formula	symmetry	case	theory	remark	result
gas-phase reaction Zr(NMe2)3(NEtMe) → Zr(NMe2)3 + NEtMe	-	-	ωB97M(2)//PBE0-D3(BJ)	not checked against measurements	bond dissociation enthalpy at 298 K 373.4 kJ/mol
the reaction Mo(CH2CHCHCH)* → Mo* + CH2CHCHCH* on Mo(110)	-	-	RPBE//rev-vdW-DF2	-	activation barrier from the adsorbed reactant 0.51 eV
clean Si(001)-2×1 whose outermost atomic layer is Ge	-	reaction Bi (adatom) + Ge (top layer) → Bi (top layer) + Ge (adatom) (an adatom's exchange into the top layer), 2.36 nm² slab cell	rev-vdW-DF2//r2SCAN+rVV10	not checked against measurements	activation barrier 0.73 eV; reverse barrier 1.03 eV
CH2C* decomposition to CHC* + H* over Mo/N-terminated β-Mo2N(001)	-	-	r2SCAN+rVV10//rev-vdW-DF2	the same calculation in rev-vdW-DF2 missed its lab check; the program warned about an electronic state	activation barrier from the adsorbed reactant 0.79 eV
elementary step Al(CH3)3* + TaCl5* → Al(CH3)3Cl* + TaCl4* on Al-terminated Al3Ta(110)	-	-	r2SCAN+rVV10//rev-vdW-DF2	this method puts whole depositions too far uphill; the program warned about an electronic state	reaction energy (each species adsorbed separately) -0.31 eV
ferroelectric orthorhombic hafnia	-	molybdenum at an interstitial site (Mo_i), in the most stable geometry along its diffusion pathway	DFT-r2SCAN	a rival form or path lies close; not checked against measurements	lowest principal value of the elastic dipole (positive if it expands the crystal) (charge +2, Fermi level at the valence band top) 15.4 eV; middle principal value of the elastic dipole (positive if it expands the crystal) (charge +2, Fermi level at the valence band top) 22.5 eV; highest principal value of the elastic dipole (positive if it expands the crystal) (charge +2, Fermi level at the valence band top) 27.1 eV
magnesia (MgO)	#225	sheared along [-1-12] on (111), cell otherwise free to relax	DFT-r2SCAN	-	stiffness of the softest long-wavelength acoustic wave (at 14% shear strain) 57.6 GPa
an isolated pair of neutral Cs and Re atoms	-	lowest electronic state found, relative to the separate atoms	scalar-relativistic ωB97M-V	not checked against measurements	interaction energy (0.9 Å apart) 512.1 eV; interaction energy (1 Å apart) 326.6 eV; interaction energy (1.1 Å apart) 211.6 eV
the gas-phase reaction NbCl5(NH2Me) → NbCl5 + MeNH2	-	-	PBE0-D3(BJ)	not checked against measurements	bond dissociation enthalpy at 298 K 116.7 kJ/mol; reaction entropy at 298 K and 1 bar 157 J/(mol K)
gallium(III) nitride (GaN)	-	lithium–fluorine defect pair (Li_Ga–F_i), most stable configuration of each charge state	DFT-r2SCAN	not checked against measurements	relaxation volume (charge -1, Fermi level at the valence band top) 8.8 Å³; relaxation volume (charge -1, Fermi level at the conduction band bottom) 3.0 Å³; slope of the formation energy with tensile biaxial strain in the (001) plane (charge -1, Fermi level at the valence band top) -50 meV/%; slope of the formation energy with tensile strain under uniaxial stress along [100] (charge -1, Fermi level at the valence band top, minimum over orientations) -23 meV/%; slope of the formation energy with tensile strain under uniaxial stress along [100] (charge -1, Fermi level at the valence band top, maximum over orientations) -5 meV/%
polar o-Hf0.5Zr0.5O2 with 6.25% of the cations replaced by Ti	-	coherent with the (111) plane of the polar phase at 0% biaxial strain, in its own most stable orientation, one SQS supercell (Hf15Zr15Ti2O64)	DFT (LDA)	not checked against measurements	energy relative to the polar Pca21 film 0.0 meV per formula unit
AlClF2···SiH2ClF product complex formed by gas-phase ligand exchange between AlF3 and SiH2Cl2	-	singlet spin state	r2SCAN-D4//ωB97X-D3(BJ)	not checked against measurements	enthalpy at 298 K relative to the separated reactants -93.2 kJ/mol